Simulation summary

formula; symmetry; functional; remark; CBM effective mass [mₑ]
AgSbS2; Pnma, No. 62; DFT-r2SCAN; -; 0.37
ZrTi3Si4O16; C2, No. 5; DFT-r2SCAN; doubtful; 4.95
Ba4N2HBr; R-3m, No. 166; TM; -; 0.78
BiSbSi3S9; P63, No. 173; DFT-PBEsol; -; 0.74